Pb2Cd2SnS5 (space group I4mm, no. 107) was studied in PET-OMAD-S (machine-learned potential), where its ΔEf equals -0.50 eV atom⁻¹.
Within BEEF-vdW, Mn2Mo3Pt2Ni3 (space group P4/mmm, no. 123) (under biaxial strain of -1% in the (110) plane) is found to have a DOS within ~0.2 eV of EF of 0.856 states/eV per atom, a spin polarisation near the Fermi level of -8.39 % and a largest on-site spin moment of 3.390 μB.
Within r2SCAN+D3(BJ), P (space group P2/m, no. 10) is found to have an a-axis length of 4.484 Å, a lattice parameter b of 3.288 Å, a lattice parameter c of 5.560 Å, a theoretical density of 2.584 g/cm³, a mean NN distance of 2.208 Å and a conventional-cell β of 103.8 °. Experimentally, P (white (cubic), I-43m) has a density of 1.82 g/cm³.
Within optPBE-vdW, YAgCuCd (space group F-43m, no. 216) is found to have a DOS within ~0.2 eV of EF of 0.758 states/eV per atom and a ⟨vF⟩ of 4.672 10⁵ m/s.
SiGe3N4O2 (space group P1, no. 1) was studied in GGA-PBEsol (remark: doubtful: two programs disagree under PBEsol), where its ΔEf equals -0.94 eV atom⁻¹.
TaNbB3 (space group Amm2, no. 38) (uniaxial strain ∥ [010]: +1.5%) was studied in r²SCAN, where its a-axis length equals 3.111 Å, its lattice parameter b equals 3.352 Å, its lattice parameter c equals 19.37 Å, its theoretical density equals 10.07 g/cm³, its mean NN distance equals 2.047 Å and its d_min(Nb–first shell) equals 2.375 Å.
Within PET-MAD-S 1.6 (machine-learned potential), Nb4Cu3 (space group P6/mmm) (remark: without LO-TO splitting) is found to have an ω_max(Γ) of 301 1/cm.
TaW5Mo (space group Fmm2, no. 42) (under biaxial strain of -4.5% in the (001) plane) was studied in GGA-PBEsol, where its DOS within ~0.2 eV of EF equals 0.444 states/eV per atom, its strain energy per atom equals 118.8 meV per atom and its ⟨σ∥⟩ (tension positive) equals -28.86 GPa.
TiMoCo3Pt3 (space group P-4m2, no. 115) was studied in EAM (force field), where its minimum optical phonon frequency ω_min at the Γ point (imaginary modes negative) equals 91.22 1/cm.
ilmenite-type MgGeO3 (space group R-3, no. 148) (uniaxial strain ∥ [0001]: -0.5%) was studied in HSE, where its electron effective mass m* equals 0.35 m0.
Within r²SCAN, Mn3Fe2Pt (space group P3m1, no. 156) (remark: not the ground state) is found to have a bulk modulus B0 of 105 GPa.
Within GGA-PBEsol, NbW3Co8 (space group P-4m2, no. 115) is found to have a mean atomic volume of 11.8 Å3/atom.
C26H18Se2 (space group P-1) (at 4 GPa) was studied in HSE06+D3, where its calculated direct gap Eg,dir equals 2.514 eV.
Zr4AlCdC2 (space group P-6m2, no. 187) was studied in WC, where its calculated energy band gap equals 0.00 eV.
Within PET-OMat-S (machine-learned potential), PtAgIr6 (space group P4/mmm, no. 123) is found to have a bulk modulus B0 of 276 GPa.
Within GGA-PBEsol, SiO2 (space group Cc, no. 9) (+3% shear deformation between [010] and [001]) is found to have a strain energy per atom of 1.013 meV per atom and a tangential stress of 0.729 GPa.